Calculated properties

Compound, Symmetry, Case, Functional, Remark, Result, experimental value
MnSnGe, "P4/nmm, no. 129", "(100) slab, t_film = 10.8 Å", LDA, not the ground state, density of states within about 0.2 eV of the Fermi level 0.991 states/eV per atom; spin polarisation near the Fermi level -23.66 %; largest spin moment on one atom 2.586 μB, -
Ga5As4Sb, "Imm2, no. 44", -, GGA-PBEsol, -, bulk modulus 64 GPa, -
Sn2Ge5Si5, "Pm, no. 6", "Sb dopant on a Si site (Sb_Si) (site 3 of 5), 1 in every 10 substituted", GGA-PBEsol, -, lattice constant a 7.091 Å; lattice constant b 4.081 Å; lattice constant c 10.00 Å; mean distance from the doped site to its 4 nearest neighbours 2.720 Å; change in volume per atom 2.724 %, -
Ni3N, P6322, -, MACE-MPA-0 (machine-learned potential), -, formation energy 0.00 eV/atom, -
HfTiN2, "Pmmn, no. 59", -, GGA-PBE, without LO-TO splitting, highest zone-center phonon frequency 557 cm-1, -
LiSc, "P4/mmm, no. 123", "(110) slab, t_film = 12.5 Å", r2SCAN+rVV10, -, theoretical band gap 0.00 eV, -
C, -, "P on a lattice site (P_C) in a sheet, 3.12% P doping", PBE+D3, -, theoretical widest gap near the Fermi level 0.413 eV; theoretical gap between filled and empty levels 0.186 eV, -
MgCu2SnSe4, "C2/m, no. 12", "(100) slab, t_film = 19.0 Å", GGA-PBE, -, theoretical band gap 0.00 eV, -
Ge4SiC, "P3m1, no. 156", "neutral antisite Si on the Ge sublattice (Si_Ge) (site 3 of 4), 24-atom host supercell", GGA-PBE, -, density of states within about 0.4 eV of the Fermi level 0.111 states/eV per atom, -
ZrSe3, "P21/m, no. 11", "neutral missing Zr atom (v_Zr), 32-atom host supercell", LDA, -, density of states within about 0.4 eV of the Fermi level 0.329 states/eV per atom, -
PbSnS2, "R-3m, no. 166", "(10-10) slab, t_film = 5.9 Å", HSE06@PBE, -, theoretical band gap 0.98 eV, bulk PbSnS2 (Pnma): optical gap 1.05 eV
GaAl2As2P, "P3m1, no. 156", "neutral antisite P on the Ga sublattice (P_Ga), 24-atom supercell, referenced to the pure elements", r²SCAN, -, formation energy 2.76 eV, -
NbP, "I41md, no. 109", "(110) slab, t_film = 8.2 Å", r²SCAN, doubtful: it includes the strain energy of another functional's geometry, surface energy 2.26 J/m2, -
HfZrSi2, "P21/c, no. 14", "(100) slab, t_film = 12.2 Å", revPBE, -, density of states within about 0.2 eV of the Fermi level 0.469 states/eV per atom, -
CoWP, "Pnma, no. 62", "Zn dopant on a Co site (Zn_Co), 1 in every 8 substituted", r²SCAN, doubtful: it includes the strain energy of another functional's geometry, substitution energy 2.54 eV, -
MoSeTe, "R3m, no. 160", "isolated sheet, thickness of 3 layers", PBE+D3(BJ), doubtful, ionization energy 5.45 eV, -
In5GaAs2PSb3, "Pm, no. 6", -, GGA-PBEsol, -, mean distance from As to its 4 nearest neighbours 2.635 Å; mean distance from P to its 4 nearest neighbours 2.588 Å, -
In2AlP3, "P-3m1, no. 164", "(10-10) slab, t_film = 13.2 Å", r²SCAN, doubtful: it includes the strain energy of another functional's geometry, surface energy 0.58 J/m2, -
Zn2STe, "P3m1, no. 156", "(11-20) slab, t_film = 4.0 Å", HSE06@PBE, -, theoretical smallest direct gap 3.883 eV, -
FeIrAl2, Fm-3m, "(110) surface, 6.2 Å film", GGA-PBEsol, -, surface energy 2.38 J/m2, -
RuCo6, C2/m, "(100) surface, 11.7 Å film", SevenNet-0 (machine-learned potential), -, surface energy 2.40 J/m2, -
BaSrO2, -, "(11-20) surface slab, ~8 Å thick ({110} of the parent cubic lattice), outermost Ba replaced by Mg", GGA-PBE, -, mean distance to the nearest neighbour 2.192 Å; height between the outermost atoms 5.722 Å; distance from a replaced site to the nearest atom of the rest of the film 1.928 Å, -
Heusler Co2MnSi, Fm-3m, "(110) surface, 5.9 Å film", r²SCAN, doubtful, work function 4.64 eV, -
diamond cubic Si, Fd-3m, "(111) surface, 15.7 Å film, hydrogen-capped", LDA, -, electron affinity 4.04 eV, -
ScAlN2, -, "(11-20) surface slab, ~9 Å thick ({110} of the parent cubic lattice), outermost Al replaced by B", PW91, -, electron affinity 2.72 eV, -
InAlS3, "R3c, no. 161", "(11-20) slab, t_film = 12.6 Å", PBE+D3, -, electron affinity 5.02 eV, -
Zr3AlN, Cmcm, -, GGA-PBE, -, density of states within about 0.4 eV of the Fermi level 0.601 states/eV per atom, -
MnNiGe, P63/mmc, under -2% of biaxial strain in the (0001) plane (on the ordered crystal's own axes), GGA-PBE, -, density of states within about 0.4 eV of the Fermi level 0.663 states/eV per atom; spin polarisation near the Fermi level -15.86 %; largest spin moment on one atom 2.726 μB, -
Ta2W2CN3, Imm2, -, r²SCAN, -, lattice constant a 2.932 Å; lattice constant b 11.44 Å; lattice constant c 5.057 Å; density 15.34 g/cm³; mean distance to the nearest neighbour 2.196 Å; shortest distance between two atoms 2.182 Å, -
GaAl2As3, "Imm2, no. 44", "(100) slab, t_film = 4.1 Å", HSE06@PBE, -, ionization energy 5.93 eV, -
InGa2Al2P5, "Imm2, no. 44", -, LDA, -, mean electron effective mass 0.34 m_e, -
beta-TaNO, -, "(001) slab, t_film = 10.1 Å", vdW-DF-cx, doubtful: it includes the strain energy of another functional's geometry, surface energy 2.07 J/m2, -